First-principles data

Ti3Fe4As4 (Pm) was studied in r²SCAN, where its nearest neighbours (Fe–As) equals 2.37 Å and its nearest neighbours (Ti–As) equals 2.54 Å.

YSc2PtGa3Ge2 (Amm2) was studied in r²SCAN, where its mean Bader charge (Y) equals 1.61 e, its mean Bader charge (Sc) equals 1.52 e, its mean Bader charge (Pt) equals -1.73 e, its mean Bader charge (Ga) equals 0.02 e and its mean Bader charge (Ge) equals -1.50 e.

C8H12Ag2N4O6S (C2/c) was studied in r2SCAN+rVV10, where its shear modulus equals 10.1 GPa, its Young's modulus equals 27.3 GPa, its Poisson ratio equals 0.35, its density equals 2.64 g/cm³, its hydrostatic bulk modulus equals 25.0 GPa and its universal anisotropy index equals 5.6.

Within r²SCAN, Mn5Co6As (Immm) is found to have a field gradient Vzz (As) of -0.57 ×10²¹ V/m², a field gradient's asymmetry (As) of 0.18, a quadrupole coupling size (As) of 4.25 MHz and a highest NQR line (As) of 2.14 MHz.